Crystal; Space group; Case; Functional; Remark; Result
orthorhombic Ga2Ag2Te3Se; No. 42; -; N12; -; volume 29 Å³/atom
orthorhombic Ir2Si; No. 62; Pt replacing Ir (site 1 of 2), 1 out of 16; PBEsol; -; substitution energy 0.0 eV
Cu3ScAl2SiSe8; P-4; -; PBEsol; -; formation energy -0.6 eV/atom
rhombohedral NiSc7Cl12; No. 148; Zr replacing Sc (next to 6 Cl), 1 out of 14; SOGGA11; -; "net spin moment of the cell 3 μB; largest spin moment on one atom 1.063 μB"
ZnW4Ta5; -; (101)-oriented slab, ≈13-Å-thick layer, film plane {510} in the underlying cubic frame, outermost Ta exchanged for Hf; HISS; -; calculated band gap 0.0 eV
KBiSe2; R3m; neutral Se vacancy (site 2 of 2), 28-atom cell, from the pure elements; vdW-DF-cx; doubtful: it includes the strain energy of another functional's geometry; formation energy 2.2 eV
Pd4Cu; Fmmm; -; PBEsol; -; elastic Debye temperature 298.3 K
wolframite-type InVO4; P2/c; P substituting for In, 1 in 4; GW (G₀W₀@r²SCAN); -; "calculated widest gap near the Fermi level 2.340 eV; calculated gap between filled and empty levels 1.332 eV"
cubic NiTi2; No. 227; As replacing Ni, 1 out of 8; r²SCAN; -; substitution energy -1.2 eV
Ta2NbWS8; P3m1; Se substituting for S (site 4 of 8), 1 in 32; r²SCAN+SOC; doubtful: it includes the strain energy of another functional's geometry; substitution energy 0.4 eV
VOF2; Imm2; -; LDA+U; -; largest spin moment on one atom 1.063 μB
perovskite SrIrO3; Pnma; (100) surface, 11.2 Å film; r²SCAN; doubtful: the cells may differ in a second way, such as a distortion that only some of them made, so their differences needn't come from the stated change; density of states within about 0.2 eV of the Fermi level 0.700 states/eV per atom
cubic PbCo26; No. 225; -; PBEsol+DMFT; -; "largest lasting moment of a d shell in the paramagnet 0.922 μB; largest instantaneous moment of a d shell 1.675 μB"
orthorhombic SnAuSb2 (100) surface; No. 65; thickness t = 5.9 Å; HSE06; -; work function 3.6 eV
orthorhombic AlCsH2; No. 63; -; PBEsol; without LO-TO splitting; highest zone-center phonon frequency 1576 cm-1
BaPt2Zn2; I4/mmm; La substituting for Ba, 1 in 5; HSE06; -; density of states within about 0.4 eV of the Fermi level 0.314 states/eV per atom
tetragonal NiPt3Zr2Si4; No. 115; neutral Pt vacancy (5-fold site), 40-site supercell; r²SCAN; -; "mean outward shift of the defect site's first shell of neighbours -0.183 Å; largest shift of a host atom 0.206 Å"
Pd5Cu4; I4/mmm; (101) surface, 10.1 Å film; HSE06; -; work function 4.8 eV
orthorhombic Ga3In2As2Sb3 (100) surface; No. 44; thickness t = 8.6 Å; rev-vdW-DF2; -; ionization energy 4.5 eV
tetragonal MgC2 (100) surface; No. 136; thickness t = 11.8 Å; HISS; -; calculated band gap 3.9 eV
HfTiMoNi; P4mm; (110) surface, 11.2 Å film; optPBE-vdW; -; density of states within about 0.2 eV of the Fermi level 1.142 states/eV per atom
tetragonal Al3B2As5; No. 119; neutral Al vacancy (site 1 of 2), pure-element reservoirs, 50-atom supercell; PET-OMat-S+D3(BJ) (machine-learned potential); -; formation energy 2.1 eV
orthorhombic K4Cs2IBr5; No. 65; -; PBEsol; -; calculated band gap 3.7 eV
FeAlF6; P-31c; neutral Fe-on-Al antisite, 48-atom cell, from the pure elements; PBEsol; doubtful: two programs disagree under PBEsol; formation energy 6.0 eV
Ba2Au3Cu; Fmmm; neutral Cu-on-Au antisite (site 1 of 2), 36-atom cell; r²SCAN; -; density of states within about 0.4 eV of the Fermi level 0.392 states/eV per atom
tetragonal ordered AlAs0.25Sb0.75; No. 121; -; MACE-MPA-0 (machine-learned potential); -; volume 28 Å³/atom
monoclinic Pt5Rh2Mo2 (100) surface; No. 12; thickness t = 16.5 Å; optB88-vdW; doubtful: it includes the strain energy of another functional's geometry; surface energy 2.4 J/m2
trigonal CdPb2Se2Te; No. 164; neutral Cd vacancy, pure-element reservoirs, 24-atom supercell; BEEF-vdW; -; formation energy 1.9 eV
β-TiAl2O5; -; Ir replacing Al, 1 out of 12; HSE06; -; substitution energy 7.4 eV
RhCo; I41/amd; (110) surface, 5.1 Å film; r²SCAN+rVV10; -; work function 4.6 eV
rhombohedral Co3ZrB2; No. 166; Ti replacing Zr (site 1 of 2), 1 out of 6; OFR2; doubtful: it includes the strain energy of another functional's geometry; substitution energy 0.2 eV
monoclinic Sc3AsTe (100) surface; No. 11; thickness t = 19.2 Å; r²SCAN; -; density of states within about 0.2 eV of the Fermi level 0.895 states/eV per atom